Calculated properties

Within TASK on r2SCAN+rVV10 geometries, HfS2 (P-3m1) with P on 1.04% of the S sites (3.1×10²⁰ cm⁻³) (bulk layered material, ordered neutral dopants, lattice constants fixed at pristine r2SCAN+rVV10 values, SOC neglected) (remark: not checked against measurements) is found to have a computed band center of the minority-spin P p states within the gap relative to E<sub>VBM</sub> of 0.60 eV, a computed E<sub>min</sub> − E<sub>VBM</sub> of the minority-spin P p in-gap band of 0.58 eV, a computed upper edge of the minority-spin P p in-gap level relative to the VBM of 0.62 eV, a percent occupancy of the minority-spin P p level in the forbidden gap of 0.0 % and a fraction of the minority-spin P p in-gap state localized on P of 37 %.